{"compound": "monoclinic ScYB2N4", "space_group": "#8", "method": "r²SCAN", "enthalpy of formation [eV per atom]": -1.08}
{"compound": "YMnC", "space_group": "P4/nmm", "method": "r²SCAN", "average DOS within approximately ±0.2 eV of the Fermi level [states/eV per atom]": 0.730}